First-principles data

* KRb3Se2Br6Cl6 in R3m: SevenNet-l3i5 (machine-learned potential) (remark: doubtful: it includes the strain energy of another functional's geometry) mixing energy relative to K$_2$SeBr$_3$Cl$_3$ and Rb$_2$SeBr$_3$Cl$_3$ in the R-3m structure 0.508 meV atom⁻¹